First-principles data

HSE06 gives interstitial carbon near the interfaces of SiO$_{2}$ with the two polar faces of 4H-SiC (model 3) (3.6 Å into the 4H-SiC from interface 2, the C face, (000-1), of 4H-SiC against SiO2, bonded to 1 C + 3 Si at charge +2, bonded to 1 C + 3 Si at charge -2) (remark: one site in one model; this method missed its lab check) an isotropic C-13 hyperfine coupling of the atom with the largest spin density, charge state +1 of 57.7 MHz.